Pd5BiSn (#160) by PBE → formation enthalpy -0.27 eV atom⁻¹